Relaxed structures from a DFT study of Li at the Σ5 (310)[001] symmetric tilt grain boundary in bcc Mo

They can include metastable forms and reference structures, such as a clean host or a free molecule. Learned potentials proposed many of the starting structures, and made any amorphous part.

A slab (LiMo129), relaxed in r2SCAN with the first 15 atoms held:
130
Lattice="7.8769 4.9818 0 -7.8769 4.9818 0 0 0 37.72" pbc="T T F"
Mo -1.161 1.522 17.173
Mo 1.989 1.522 17.173
Mo -2.737 6.504 17.173
Mo 0.414 6.504 17.173
Mo 3.565 6.504 17.173
Mo -4.721 4.457 18.357
Mo -1.57 4.457 18.357
Mo 1.581 4.457 18.357
Mo 4.732 4.457 18.357
Mo 0.005 9.439 18.357
Mo -1.973 1.498 19.564
Mo 1.178 1.498 19.564
Mo -3.548 6.48 19.564
Mo -0.397 6.48 19.564
Mo 2.754 6.48 19.564
Li 1.897 8.658 6.028
Mo 0.352 3.395 6.484
Mo 3.446 3.396 6.484
Mo -2.812 3.454 6.526
Mo -1.27 8.435 6.522
Mo -1.22 1.574 7.297
Mo 1.897 1.574 7.304
Mo -2.865 6.555 7.297
Mo 0.244 6.526 7.365
Mo 3.546 6.522 7.366
Mo -1.264 4.509 8.246
Mo 1.896 4.521 8.233
Mo 5.055 4.509 8.246
Mo -4.397 4.519 8.26
Mo 0.31 9.501 8.261
Mo 1.898 7.498 9.21
Mo -2.84 2.485 9.298
Mo 0.324 2.515 9.293
Mo 3.471 2.516 9.293
Mo -1.241 7.466 9.297
Mo -5.979 5.484 10.256
Mo -2.833 5.487 10.262
Mo 0.322 5.498 10.283
Mo 3.473 5.498 10.285
Mo 6.63 5.486 10.261
Mo -4.41 3.507 11.267
Mo -1.255 3.51 11.267
Mo 1.899 3.509 11.271
Mo 5.055 3.51 11.267
Mo 0.332 8.488 11.268
Mo 1.894 6.501 12.245
Mo 0.319 1.517 12.263
Mo -4.41 6.5 12.263
Mo -1.254 6.499 12.275
Mo 5.041 6.499 12.275
Mo -5.984 4.507 13.26
Mo -2.833 4.51 13.254
Mo 0.318 4.504 13.262
Mo 3.47 4.503 13.263
Mo 6.621 4.511 13.254
Mo -1.252 2.522 14.25
Mo 1.897 2.519 14.25
Mo -2.832 7.503 14.249
Mo 0.32 7.501 14.246
Mo 3.473 7.502 14.245
Mo 0.328 0.513 15.246
Mo -4.398 5.494 15.247
Mo 1.903 5.495 15.244
Mo -1.247 5.494 15.253
Mo 5.052 5.493 15.252
Mo -2.841 3.521 16.247
Mo 0.31 3.521 16.247
Mo 3.461 3.522 16.249
Mo -1.264 8.503 16.247
Mo 1.886 8.502 16.25
Mo -3.455 3.494 20.467
Mo -0.304 3.494 20.467
Mo 2.847 3.494 20.467
Mo -1.879 8.475 20.467
Mo 1.272 8.476 20.467
Mo -0.318 0.481 21.474
Mo -5.043 5.463 21.474
Mo -1.893 5.463 21.474
Mo 1.258 5.463 21.473
Mo 4.408 5.463 21.474
Mo -1.886 2.495 22.485
Mo 1.265 2.495 22.485
Mo -3.461 7.477 22.485
Mo -0.31 7.476 22.485
Mo 2.841 7.477 22.485
Mo -6.607 4.48 23.461
Mo -3.456 4.48 23.461
Mo -0.305 4.48 23.461
Mo 2.846 4.48 23.461
Mo 5.996 4.48 23.461
Mo -0.305 1.49 24.459
Mo -5.031 6.472 24.459
Mo -1.881 6.472 24.459
Mo 1.27 6.472 24.459
Mo 4.421 6.472 24.46
Mo -5.038 3.488 25.462
Mo -1.887 3.488 25.462
Mo 1.264 3.488 25.462
Mo 4.414 3.488 25.462
Mo -0.312 8.47 25.462
Mo -6.612 5.474 26.452
Mo -3.461 5.474 26.452
Mo -0.31 5.474 26.452
Mo 2.84 5.474 26.452
Mo 5.991 5.474 26.452
Mo -3.456 2.474 27.462
Mo -0.305 2.474 27.462
Mo 2.846 2.474 27.462
Mo -1.881 7.456 27.462
Mo 1.27 7.456 27.462
Mo -5.03 4.47 28.43
Mo -1.88 4.47 28.43
Mo 1.271 4.47 28.43
Mo 4.422 4.47 28.43
Mo -0.304 9.452 28.43
Mo -1.88 1.495 29.476
Mo 1.271 1.495 29.476
Mo -3.455 6.477 29.476
Mo -0.304 6.477 29.476
Mo 2.846 6.477 29.476
Mo -3.46 3.543 30.438
Mo -0.309 3.543 30.438
Mo 2.842 3.543 30.438
Mo -1.885 8.524 30.438
Mo 1.266 8.524 30.438
Mo -0.304 0.398 31.228
Mo -5.03 5.38 31.228
Mo -1.879 5.38 31.228
Mo 1.271 5.38 31.228
Mo 4.422 5.38 31.228

A slab (LiMo130), relaxed in r2SCAN with the first 15 atoms held:
131
Lattice="7.8769 4.9818 0 -7.8769 4.9818 0 0 0 37.72" pbc="T T F"
Mo -1.161 1.522 17.173
Mo 1.989 1.522 17.173
Mo -2.737 6.504 17.173
Mo 0.414 6.504 17.173
Mo 3.565 6.504 17.173
Mo -4.721 4.457 18.357
Mo -1.57 4.457 18.357
Mo 1.581 4.457 18.357
Mo 4.732 4.457 18.357
Mo 0.005 9.439 18.357
Mo -1.973 1.498 19.564
Mo 1.178 1.498 19.564
Mo -3.548 6.48 19.564
Mo -0.397 6.48 19.564
Mo 2.754 6.48 19.564
Li 0.323 0.672 5.063
Mo -2.84 3.388 6.493
Mo 0.327 3.397 6.498
Mo 3.494 3.387 6.493
Mo -1.265 8.383 6.497
Mo 1.917 8.384 6.495
Mo -1.263 1.569 7.274
Mo 1.909 1.57 7.273
Mo -2.841 6.531 7.289
Mo 0.323 6.548 7.28
Mo 3.485 6.532 7.289
Mo 0.323 9.481 8.23
Mo -4.405 4.503 8.257
Mo -1.256 4.508 8.253
Mo 1.9 4.507 8.253
Mo 5.05 4.503 8.256
Mo -2.827 2.497 9.3
Mo 0.325 2.5 9.294
Mo 3.477 2.498 9.3
Mo -1.25 7.477 9.29
Mo 1.9 7.477 9.29
Mo -5.979 5.486 10.254
Mo -2.825 5.485 10.258
Mo 0.324 5.486 10.255
Mo 3.473 5.485 10.258
Mo 6.627 5.486 10.254
Mo -4.401 3.504 11.27
Mo -1.249 3.503 11.272
Mo 1.901 3.504 11.272
Mo 5.053 3.504 11.269
Mo 0.326 8.486 11.264
Mo 0.32 1.512 12.266
Mo -4.407 6.495 12.27
Mo -1.256 6.495 12.265
Mo 1.896 6.495 12.266
Mo 5.047 6.495 12.27
Mo -5.982 4.503 13.258
Mo -2.831 4.504 13.259
Mo 0.32 4.504 13.257
Mo 3.471 4.504 13.259
Mo 6.622 4.503 13.259
Mo -1.253 2.518 14.249
Mo 1.897 2.518 14.249
Mo -2.829 7.501 14.249
Mo 0.322 7.501 14.248
Mo 3.473 7.5 14.249
Mo 0.328 0.509 15.248
Mo -4.398 5.491 15.249
Mo -1.248 5.491 15.248
Mo 1.903 5.491 15.248
Mo 5.054 5.491 15.249
Mo -2.841 3.519 16.25
Mo 0.31 3.519 16.249
Mo 3.461 3.519 16.25
Mo -1.265 8.501 16.25
Mo 1.885 8.501 16.25
Mo -3.454 3.494 20.467
Mo -0.304 3.494 20.467
Mo 2.847 3.494 20.467
Mo -1.879 8.476 20.467
Mo 1.272 8.476 20.467
Mo -0.318 0.481 21.474
Mo -5.044 5.463 21.474
Mo -1.893 5.463 21.474
Mo 1.258 5.463 21.474
Mo 4.409 5.463 21.474
Mo -1.886 2.495 22.485
Mo 1.265 2.494 22.485
Mo -3.461 7.476 22.485
Mo -0.31 7.476 22.485
Mo 2.84 7.476 22.485
Mo -6.607 4.48 23.461
Mo -3.456 4.48 23.461
Mo -0.306 4.48 23.461
Mo 2.845 4.48 23.461
Mo 5.996 4.48 23.461
Mo -0.306 1.489 24.459
Mo -5.032 6.471 24.459
Mo -1.881 6.471 24.459
Mo 1.27 6.471 24.459
Mo 4.42 6.471 24.459
Mo -5.039 3.487 25.462
Mo -1.888 3.487 25.462
Mo 1.263 3.487 25.462
Mo 4.414 3.487 25.462
Mo -0.312 8.469 25.462
Mo -6.613 5.473 26.452
Mo -3.462 5.473 26.452
Mo -0.311 5.473 26.452
Mo 2.84 5.473 26.452
Mo 5.99 5.473 26.452
Mo -3.457 2.473 27.461
Mo -0.306 2.473 27.461
Mo 2.845 2.473 27.461
Mo -1.881 7.455 27.461
Mo 1.269 7.455 27.462
Mo -5.031 4.468 28.43
Mo -1.881 4.468 28.43
Mo 1.27 4.468 28.43
Mo 4.421 4.468 28.43
Mo -0.305 9.45 28.43
Mo -1.881 1.494 29.476
Mo 1.27 1.494 29.476
Mo -3.456 6.475 29.476
Mo -0.306 6.475 29.476
Mo 2.845 6.475 29.476
Mo -3.461 3.541 30.437
Mo -0.31 3.541 30.437
Mo 2.841 3.541 30.437
Mo -1.886 8.523 30.437
Mo 1.265 8.523 30.437
Mo -0.305 0.396 31.227
Mo -5.032 5.378 31.227
Mo -1.881 5.378 31.227
Mo 1.27 5.378 31.227
Mo 4.421 5.378 31.228
